DFT results

Crystal, Space group, Case, Theory, Formation energy [eV]
CaFe2Al3, "Cmcm, No. 63", "neutral Al monovacancy (V_Al) (8-fold site), 24-atom cell, from the pure elements", MACE-MPA-0 (machine-learned potential), 2.01